formula	space group	case	theory	remark	result
tantalum(III) nitride	No. 187	Pt-for-N substitution (Pt_N)	optB86b-vdW on r²SCAN geometries	not checked against measurements	solution energy (against bulk Pt and N2) 10.02 eV
β-Si3N4(0001) with 6.0 NH2 and 6.0 NH per nm²	-	band of the Si-N stretch of NH2 bonded to Hf and Si (4 modes per cell) at the reacting site after the step N-HfCl3* + NH3 → N-HfCl2(NH2)* + HCl (earlier: HfCl4 binds at N-H and loses Cl as HCl), 1.5 nm² cell	r²SCAN+rVV10	the product may have lower forms; less sure, as it couples to atoms that were held	share of the named motion in the band 55 %
the reaction Al(CH3CH(CH2)CH3)3* → Al(CH3CH(CH2)CH3)2* + CH3CH(CH2)CH3* on Al/Sc-terminated Al3Sc(111) precovered with 5.4 I per nm²	-	2.03 nm² cell	harmonic transition-state theory on optB88-vdW//rev-vdW-DF2	the same calculation in rev-vdW-DF2 missed its lab check on clean surfaces' barriers; the saddle has no imaginary mode on a rigid slab; any barrier to entering the layer is left out; may be too fast, as any rise to the separated fragments isn't counted	log10 of the reaction probability per collision from the gas (300 °C, if the layer doesn't block it) -6.5
bare tetragonal SrTiO3(001), TiO2-ended	-	ordered monolayer of the alcohol C10H5F17O (R-OH → RO* + H*, R = 1H,1H,2H,2H-perfluorodecyl, H* on a surface anion), surface density 1.65 molecules per nm², 1 in each cell	optB88-vdW on rev-vdW-DF2 geometries	not checked against measurements	reaction energy per molecule (from the uncoated surface and the gas, negative if favourable) -2.95 eV
interstitial H near the Al2O3/Ge(001) interface	-	7.0 Å into the Ge from interface 2, lower (001) face of Ge against Al2O3, bonded to 2 Ge at charge +1 and to 1 Ge at charge -1	DFT-HSE06	one site in one model; this method missed its lab check	effective correlation energy U (charge 0) -0.47 eV
S diffusing along the (10-11)[1-210] STGB of hcp Ru	-	-	RPBE	the same calculation in r2SCAN missed its lab check	activation energy including any defect formation (along [1-210]) 2.00 eV; activation energy including any defect formation (along [10-1-2]) 3.43 eV; activation energy in the easiest direction minus the bulk's -0.77 eV; activation energy in the easiest direction minus the bulk's, plus the segregation energy -1.72 eV
subsurface interstitial P under the Si-terminated NbSi2(10-12) surface	-	1.0 P atoms/nm², most stable site 2.15 to 4.3 Å deep	r²SCAN+rVV10 on rescaled rev-vdW-DF2 geometries	the same calculation in rev-vdW-DF2 missed its lab check on pure metals; metastable, as a structure with a displaced host atom lies over 1 eV lower	absorption energy (P taken from gaseous PH3 minus 3/2 H2, negative if exothermic) 2.42 eV; energy relative to P on the surface 3.84 eV
gallium zinc oxide (amorphous, 1 Ga per 1 Zn)	-	Ga atom (neighbours O at 1.84, 1.84 and 1.86 Å; H at 1.61 Å; nearest metal Zn at 2.85 Å; 1.52 Å from the defect) at an O vacancy holding one H (charge +1; as H on metal; the missing O was bonded to 2 Ga and 1 Zn; nearest metals Ga at 1.5 Å, Ga at 2.1 Å, Zn at 2.3 Å, Ga at 3.3 Å and Ga at 3.4 Å)	LAK ΔSCF on r²SCAN geometries	not checked against measurements; a learned potential made the glass; without the cell's charged background, about 0.2 eV higher per unit of positive charge	core-level Ga 2p binding-energy shift (relative to its element's mean in the defect-free film) 0.12 eV
Ag_3 cluster on the bare CoSi2(111) surface, Si-Co-Si trilayer termination	-	lowest-energy 3D or upright configuration	r²SCAN+rVV10	-	shortest Ag-Ag distance within the cluster 2.66 Å; shortest distance to a surface Co atom 2.55 Å; net Bader charge on the cluster 0.01 e; net Hirshfeld spin moment on the cluster 0.0 μB; adhesion energy against the free cluster frozen in this shape (positive if bound) 5.14 eV
the aqueous oxidation of the Ge-Si bond of GeH2-Si on an edge of a ten-atom cage cut from silicon and capped with H, as on a (100) face, with Si elsewhere (a cluster model of SiGe) by peracetic acid	-	3 further explicit waters, etchant at 1 mol/L, multistep oxidation	ωB97M-V/SMD//B3LYP-D4	this method missed its lab check	Gibbs energy of the reactant complex relative to the separated reactants (25 °C) 23.1 kJ/mol; Gibbs energy of the first transition state relative to the separated reactants (Si-O forms, 25 °C) 101.9 kJ/mol; Gibbs energy of the intermediate relative to the separated reactants (with the bond whole, 25 °C) 99.3 kJ/mol; Gibbs energy of the second transition state relative to the separated reactants (Ge-O forms, Ge-Si breaks, O-O breaks and H transfer, 25 °C) 111.3 kJ/mol; Gibbs energy of the product complex relative to the separated reactants (25 °C) -377.6 kJ/mol
amorphous Ga-Zn oxide (Ga:Zn = 2:1)	-	Zn atom (bonded to 3 O and 1 H; to 4 O without the defect; 1.65 Å from the defect) at an O vacancy holding one H (charge -1; as H on metal; the missing O was bonded to 2 Ga and 1 Zn; nearest metals Zn at 1.8 Å, Ga at 1.8 Å, Ga at 2.4 Å, Ga at 3.0 Å and Ga at 3.2 Å)	LAK on r²SCAN geometries	such values missed their lab check; a learned potential made the glass; it may ionize in a larger cell; metals trap two of the electrons; the sign means little, as η is near 1	quadrupole coupling C_Q of ⁶⁷Zn 13.5 MHz
pristine W(110)	-	surface W atom (bonded to 10 W, and to 2 C and Co of the adsorbate; 0.1 Å below the adsorbate-free surface's top heavy atom) beside intact adsorbed CoCp(CO)2, surface coverage 0.88 nm⁻²	RPBE ΔSCF on r²SCAN+rVV10 geometries	its lab check passed, but had no case like this; at best metastable, as a reacted form is lower	core-level W 4f7/2 binding energy (from the Fermi level, calibrated to one measured line) 30.95 eV; core-level W 4f7/2 binding-energy shift (relative to the substrate's own line) -0.45 eV
amorphous Ga2O3 network	-	reaction Ga-O + H2S → Ga-SH + H-O of one molecule with one Ga-O bond, a single typical 1.85 Å bond between the attacked Ga (bound to 5 O) and the leaving O (bound to 2 Ga, bond angle 126°)	transition-state theory on r²SCAN+rVV10	not checked against measurements; a learned potential made the glass; other bonds change too; rough, as the saddle's unstable mode wasn't resolved; the attacked bond doesn't fully break; no tunnelling or back reaction	log10 of the prefactor in s⁻¹ (including the zero-point term, 25 °C) 13.3; log10 of the prefactor in s⁻¹ (including the zero-point term, 400 °C) 13.0; log10 of the prefactor in s⁻¹ (including the zero-point term, 900 °C) 12.9
amorphous In-Ga-Zn-O (In:Ga:Zn = 5:1:3)	-	Zn atom (neighbours O at 2.08, 2.09, 2.13, 2.27 and 2.33 Å; H at 1.73 Å; nearest metal In at 2.88 Å; 1.73 Å from the defect) at two interstitial H from a split H2 (charge 0; as one H on metal and a hydroxyl; the metals nearest to either H are Zn at 1.7 Å, Zn at 2.0 Å, In at 2.5 Å, In at 2.6 Å and In at 2.6 Å)	DFT-r2SCAN	such values missed their lab check; a learned potential made the glass	quadrupole coupling C_Q of ⁶⁷Zn -12.2 MHz; field-gradient asymmetry η 0.29
Al2O3/Si(001) interface	-	O atom (bonded to 1 H at 0.99 Å and 2 Al at 1.78 to 1.79 Å; bonded to the added H; 2.1 Å into the amorphous Al2O3 from the interface) at interstitial H (charge +1; 1.5 Å into the amorphous Al2O3 from the interface) in a stack	HSE06 ΔSCF	atoms' shifts narrowly missed their lab check; one small model of the interface	core-level O 1s binding-energy shift (relative to the same atom without the defect) 3.95 eV
gas-phase OA reaction Ir(C2H4)(acac) + SiH2Cl2 ⟶ IrH(SiHCl2)(C2H4)(acac)	-	acac: acetylacetonate	PW6B95-D3(BJ)//ωB97X-D3(BJ)	the same calculation in ωB97M-V missed its lab check on transition metals' reaction enthalpies	reaction enthalpy at 298 K -259.2 kJ/mol
bare Ir(111)	-	band of the Zn-C stretch of CH2 bonded to C and Zn (one mode per cell) at the reacting site after the step ZnEt2 → ZnEt* + Et*, 1.0 nm² cell	rev-vdW-DF2	such values missed their lab check in r2SCAN+rVV10; the product may have lower forms	harmonic wavenumber 501 cm-1
dangling bond on an As atom back-bonded to two Ga atoms close to the As-terminated GaAs(001)/Al2O3 interface	-	0.7 Å into the GaAs from interface 1, the upper As-terminated (001) face of GaAs against Al2O3, total charge 0, reaction: among the atoms of As• + NH3, a step that breaks As-As, Al-N and N-H and forms As-N, As-H and Al-N	HSE06 + transition-state theory with a kT/h prefactor	one path at one site in one model; a more direct path may be much lower; the dangling bond's spin starts on another atom; more than one step, with one saddle converged; not checked against measurements	log10 of the zero-point-corrected forward rate per second (at 125 °C) -18.2; log10 of the zero-point-corrected forward rate per second (at 400 °C) -5.2; log10 of the zero-point-corrected reverse rate per second (at 125 °C) -10.4; log10 of the zero-point-corrected reverse rate per second (at 400 °C) -0.7
hexagonal boron nitride	-	Mg-for-B substitution adjacent to a vacancy on the N sublattice (Mg_B–V_N), at the measured lattice, charge -2, atom: Mg with 3 N at 1.92 to 2.34 Å and 2 B at 2.29 to 2.30 Å, part of the defect	PBEsol ΔSCF on r²SCAN geometries	such values missed their lab check, which had only other elements; the frozen core may make Mg's shifts 10 to 20% too large	core-level Mg 2p binding-energy shift (relative to Mg on B's site at charge -1) -0.68 eV
4H-SiC(0001) with a monolayer of H (one on each outermost Si atom)	-	etch step (*C)3Si• + ClF3(g) → (*C)3SiF + ClF2(g) (the dangling bond taking F from ClF3), simulation cell of 0.98 nm²	RPBE//r²SCAN+rVV10	not checked against measurements; a state is metallic, and so sensitive to the k-mesh; a structure isn't fully relaxed; on the hexagonally stacked one of this polytype's two terraces	desorption energy of the gaseous product 0.13 eV
P63mc AlN containing 3.0×10²¹ cm⁻³ of Si_Al substitutional defects (6.25% of Al sites)	-	periodic dopant array, charge state q = 0, cell fixed to the undoped r2SCAN lattice, local symmetry 3m	DFT-r2SCAN	not checked against measurements; another form is close in energy, and other methods may prefer it	mean nearest-neighbor distance of Si 1.763 Å; shortest nearest-neighbor distance of Si 1.749 Å; longest nearest-neighbor distance of Si 1.803 Å; displacement of Si from the lattice site 0.02 Å; mean nearest-neighbor distance of the replaced atom in the undoped host 1.891 Å; mean linear lattice strain if the cell were freed -0.014 %
clean GaAs(110)	-	reaction PH3(g) → PH2* + H* (dissociative adsorption; PH2 goes to the Ga atom and H to the As atom) at two top atoms that face each other across a trough (bare Ga and bare As), 1.35 nm² cell	RPBE//r²SCAN+rVV10	not checked against measurements	adsorption energy before reaction (negative if bound) -0.18 eV; reaction energy (from the separated reactants to the product) 0.31 eV
cubic scandium sesquioxide	No. 206	Mg-for-Sc substitution adjacent to the H interstitial (Mg_Sc–H_i), charge 0, on the Sc site with 6 O at 2.08 to 2.16 Å, atom: Mg with 1 H at 2.02 Å and 6 O at 2.05 to 2.19 Å, part of the defect	PBEsol ΔSCF on r²SCAN geometries	such values missed their lab check, which had only other elements; the frozen core may make Mg's shifts 10 to 20% too large	core-level Mg 2p binding-energy shift (relative to Mg on Sc's site at charge -1) 0.36 eV
monoclinic hafnium(IV) oxide	-	C-for-O substitution adjacent to a Mg-for-Hf substitution (C_O–Mg_Hf), spin-1 defect with charge 0, at the oxygen site surrounded by 3 hafnium atoms at an average of 2.08 Å, symmetry close to C1	r²SCAN on HSE06 geometries	such values missed their lab check; the ground state is unsure; not corrected for spin contamination	zero-field splitting D (spin-spin part only) 18067 MHz; size of the zero-field splitting E (spin-spin part only) 157 MHz